Simulation summary

We ran DFT (LDA) on HgSnF6 (P4/mmm) and found that its DOS near EF (about ±0.2 eV) is 0.107 states/eV per atom.
We ran DFT (LDA) on L12 PtFe3 (Pm-3m) and found that its DOS near EF (about ±0.2 eV) is 1.272 states/eV per atom, its spin polarisation near the Fermi level is -35.63 % and its maximum atom-resolved spin moment is 2.604 μ_B. As measured, it has an ordered moment of 2.7 μB (Cu3Au type, for Fe, 4.2 K, atomically ordered).
When TiBiFe2O6 (R3) (at 12 GPa) is calculated with revPBE, the DOS near EF (about ±0.2 eV) is 0.708 states/eV per atom and the maximum atom-resolved spin moment is 3.381 μ_B.
We ran DFT (LDA) on Cu6CSe (P-6m2) and found that its DOS near EF (about ±0.2 eV) is 0.209 states/eV per atom.
We ran DFT (LDA) on IrCu (P-6m2) and found that its DOS near EF (about ±0.2 eV) is 1.180 states/eV per atom and its avg. Fermi velocity vF is 3.054 10⁵ m/s.
We ran DFT-PBE on Na6ZnGa2 (C2/m) (at the lattice parameters of Na6ZnSn2) and found that its DOS near EF (about ±0.2 eV) is 0.545 states/eV per atom.
We ran WC on SnAs (Fm-3m) (at the lattice parameters of SnSb) and found that its DOS near EF (about ±0.2 eV) is 0.473 states/eV per atom and its avg. Fermi velocity vF is 11.36 10⁵ m/s.
When La2TiNiO6 (P4/mmm) is calculated with DFT (r2SCAN), the DOS near EF (about ±0.2 eV) is 0.058 states/eV per atom and the spin polarisation near the Fermi level is 43.12 %.
When PtCo2NiB4 (Pm) (at the lattice parameters of FeCo2NiB4) is calculated with DFT-PBEsol, the DOS near EF (about ±0.2 eV) is 0.476 states/eV per atom.
We ran DFT (LDA) on ScAg3C (Pm-3m) and found that its DOS near EF (about ±0.2 eV) is 0.827 states/eV per atom.
When CoNiCu (P3m1) is calculated with DFT-PBEsol, the DOS near EF (about ±0.2 eV) is 1.056 states/eV per atom, the avg. Fermi velocity vF is 3.010 10⁵ m/s, the spin polarisation near the Fermi level is -67.26 % and the maximum atom-resolved spin moment is 1.570 μ_B.
When NbZr2CN2 (I4mm) (at the lattice parameters of HfZr2CN2) is calculated with DFT-PBE, the DOS near EF (about ±0.2 eV) is 0.324 states/eV per atom, the ħω_p (directional average) is 6.221 eV, the ab-plane unscreened plasma frequency is 7.234 eV, the free-carrier plasma energy in the c direction is 3.384 eV, the (ρλ)_avg over directions is 9.501 10⁻¹⁶ Ω m² and the ρλ perpendicular to the c-axis is 7.235 10⁻¹⁶ Ω m².
We ran DFT-PBE on Co2Ni2GeSi3 (Pm) (at the lattice parameters of Pt2Ni2GeSi3) and found that its DOS near EF (about ±0.2 eV) is 0.422 states/eV per atom.
We ran WC on RuCuAl2 (Cmme) (ε_[100] = +1.2%, uniaxial) and found that its DOS near EF (about ±0.2 eV) is 0.502 states/eV per atom.
We ran DFT-PBEsol on IrSi2 (Fm-3m) and found that its DOS near EF (about ±0.2 eV) is 0.345 states/eV per atom and its avg. Fermi velocity vF is 8.187 10⁵ m/s.
When HfCoSi (F-43m) (at 16 GPa) is calculated with DFT (r2SCAN), the DOS near EF (about ±0.2 eV) is 0.852 states/eV per atom, the avg. Fermi velocity vF is 2.283 10⁵ m/s, the spin polarisation near the Fermi level is -68.16 % and the maximum atom-resolved spin moment is 0.632 μ_B.
When WVS2Se2 (P-6m2) is calculated with PBE+D3(BJ), the DOS near EF (about ±0.2 eV) is 0.248 states/eV per atom, the spin polarisation near the Fermi level is -6.17 % and the maximum atom-resolved spin moment is 0.772 μ_B.
We ran DFT-PBE on PdCuAuSn (Pmm2) (at the lattice parameters of PdCuNiSn) and found that its DOS near EF (about ±0.2 eV) is 0.326 states/eV per atom.
We ran DFT-PBEsol on HfZr2NbN4 (Cmmm) ((001) biaxial strain, ε = +1.5%) and found that its DOS near EF (about ±0.2 eV) is 0.363 states/eV per atom, its strain energy is 8.265 meV atom⁻¹ and its average in-plane normal stress (+ tensile, − compressive) is 7.865 GPa.
We ran PBE+SOC on SnAl2 (Immm) and found that its DOS near EF (about ±0.2 eV) is 0.447 states/eV per atom and its avg. Fermi velocity vF is 13.95 10⁵ m/s.
We ran DFT-PBE on Mo3Fe3AlGe (Pm) ((010) biaxial strain, ε = +0.8%) and found that its DOS near EF (about ±0.2 eV) is 0.761 states/eV per atom, its spin polarisation near the Fermi level is -3.82 %, its maximum atom-resolved spin moment is 2.181 μ_B, its strain energy is 1.438 meV atom⁻¹ and its average in-plane normal stress (+ tensile, − compressive) is 2.417 GPa.
When BiNbTe4 (P-6m2) is calculated with PBE+D3(BJ), the DOS near EF (about ±0.2 eV) is 0.865 states/eV per atom.
We ran optB86b-vdW on TaN (P63/mmc) and found that its DOS near EF (about ±0.2 eV) is 0.253 states/eV per atom and its avg. Fermi velocity vF is 4.852 10⁵ m/s.
When fluorite-type CoSi2 (Fm-3m) ((111) biaxial strain, ε = -0.5%) is calculated with DFT-PBEsol, the DOS near EF (about ±0.2 eV) is 0.337 states/eV per atom, the avg. Fermi velocity vF is 7.590 10⁵ m/s, the strain energy is 0.732 meV atom⁻¹ and the average in-plane normal stress (+ tensile, − compressive) is -1.822 GPa.
We ran DFT (r2SCAN) on Nb4VC5 (R-3m) ((11-20) biaxial strain, ε = -1%) and found that its DOS near EF (about ±0.2 eV) is 0.399 states/eV per atom.
When Ta3S4 (C2/m) (uniaxial strain ∥ [100]: +2%, transverse dimensions constant) is calculated with DFT-PBE, the DOS near EF (about ±0.2 eV) is 0.411 states/eV per atom, the strain energy is 3.896 meV atom⁻¹ and the uniaxial stress (tension positive) is 3.474 GPa.
When MoFeB2 (Pmc21) (+1% biaxial strain in the (100) plane) is calculated with DFT-PBEsol, the DOS near EF (about ±0.2 eV) is 0.641 states/eV per atom, the spin polarisation near the Fermi level is -40.22 %, the maximum atom-resolved spin moment is 1.398 μ_B, the strain energy is 3.124 meV atom⁻¹ and the average in-plane normal stress (+ tensile, − compressive) is 5.574 GPa.
When NbV (Cmmm) (sheared by +1.5% between the [100] and [001] axes) is calculated with DFT-PBEsol, the DOS near EF (about ±0.2 eV) is 1.501 states/eV per atom, the avg. Fermi velocity vF is 4.203 10⁵ m/s, the strain energy is -0.154 meV atom⁻¹ and the shear stress τ is -0.060 GPa.
When NbSTe (P-6m2) is calculated with rev-vdW-DF2, the DOS near EF (about ±0.2 eV) is 1.199 states/eV per atom.
We ran DFT-PBEsol on AuCuSbBi (P3m1) and found that its DOS near EF (about ±0.2 eV) is 0.389 states/eV per atom, its ħω_p (directional average) is 7.454 eV, its ab-plane unscreened plasma frequency is 7.654 eV, its free-carrier plasma energy in the c direction is 7.038 eV, its (ρλ)_avg over directions is 9.776 10⁻¹⁶ Ω m² and its ρλ perpendicular to the c-axis is 9.245 10⁻¹⁶ Ω m².
When HfTiNb2N4 (Pmm2) is calculated with DFT-PBE, the DOS near EF (about ±0.2 eV) is 0.432 states/eV per atom.
We ran DFT (LDA) on Hf7V (P-6m2) (+2% biaxial strain in the (0001) plane) (remark: doubtful: the average over energy may be far from the value at the Fermi level itself, and can even change the other way) and found that its DOS near EF (about ±0.2 eV) is 1.198 states/eV per atom.